DFT results

| compound | case | theory | remark | (+3/+2) charge transition level above the VBM of 4H-SiC [eV] |
|---|---|---|---|---|
| Si vacancy with added H near the interface of SiO2 on the polar faces of 4H-SiC | depth 3.2 Å in the 4H-SiC, SiO₂ on Si-face (0001), interface 1 | TASK | one site in one model; a metastable level in HSE06; the passivant doesn't stay bonded at the defect; the defect moves or rebonds away from this site; the same calculation in HSE06 missed its lab check | 0.40 |